Calculations on gaseous AlMe2(SiMe3) (name: dimethyl(trimethylsilyl)aluminium) with PBE0-D3(BJ)//ωB97X-D3(BJ) (remark: not checked against measurements) yield a vertical IP of 8.07 eV, a first adiabatic ionization energy of 7.29 eV, an adiabatic electron affinity (AEA) of 0.35 eV and a vertical detachment energy of the anion of 1.01 eV.

Calculations on gaseous GaMe(SiMe3) (name: methyl(trimethylsilyl)gallium) with PBE0-D3(BJ)//ωB97X-D3(BJ) (remark: not checked against measurements) yield a vertical IP of 6.38 eV, a first adiabatic ionization energy of 5.45 eV, a VEA of 0.45 eV, an adiabatic electron affinity (AEA) of 0.99 eV and a vertical detachment energy of the anion of 1.40 eV.